rev-vdW-DF2 predicts that Mo4GaS8 (F-43m) has a net magnetic moment μ of 0.07 μB per atom.
PBE gives InCrV2O8 (C2/m) a net magnetic moment μ of 0.25 μB per atom.
LDA predicts that Ti3Co3Ge2Si (P-62m) (-0.5% isotropic strain within the (0001) plane) has a net magnetic moment μ of 0.00 μB per atom.
TASK predicts that ZrCoSb (F-43m) (on the lattice of ZrCoBi) has a net magnetic moment μ of 0.00 μB per atom.
PBE predicts that Pb2NbRuO6 (P4/mmm) (-2.25% biaxial strain in (001), no Poisson relaxation) has a net magnetic moment μ of 0.11 μB per atom.
PBE+U gives MnZnO2 (P3m1) (spins alternating (10-10) planes) a net magnetic moment μ of 0.00 μB per atom.
PBE predicts that rhombohedral BiFeO3 (R3c) (at 15 GPa) has a net magnetic moment μ of 0.00 μB per atom. Experiment gives BiFeO3 (perovskite) a saturation moment per atom of 0.01 μB (in a saturating field, 5 K, weak ferromagnetism of canted antiferromagnet, epitaxial film, SQUID magnetometry).
optB88-vdW gives C15 HfCo2 (Fd-3m) a net magnetic moment μ of 0.18 μB per atom.
PBE+U gives TaVSe5 (I4mm) a net magnetic moment μ of 0.18 μB per atom.
PBE+D3(BJ) gives GaVAs2I2 (Cm) (cell parameters taken from AlVAs2I2) a net magnetic moment μ of 0.12 μB per atom.
rev-vdW-DF2 predicts that bunsenite (nickel oxide) (remark: not the ground state) has a net magnetic moment μ of 0.62 μB per atom.
revPBE predicts that CaMn2As2 (P-3m1) has a net magnetic moment μ of 0.00 μB per atom.